Simulation summary

transition-state theory on HSE06-D3(BJ)//r²SCAN+rVV10 run on amorphous SiO2 with 4.1 OH per nm², reaction [C2H3O2]* + RuCp2 → C5H5* + [C2H3O2]Ru(C5H5) (RuCp2 = bis(cyclopentadienyl)ruthenium) at a full inhibitor layer of acetic acid (bound by AcOH + OH* → C2H3O2* + H2O; 3.4 per nm²), less one molecule per cell,, 1.45 nm² cell, gas at 10 Pa (remark: not checked against measurements; from a constrained structure, not a true saddle; one patch of a glass that a learned potential made; the slab has a lower form; with estimated vibrations) finished: log10 of the net rate per site in s⁻¹, ignoring competing reactions (150 °C) = -31.9, log10 of the net rate per site in s⁻¹, ignoring competing reactions (250 °C) = -26.0, log10 of the net rate per site in s⁻¹, ignoring competing reactions (350 °C) = -21.9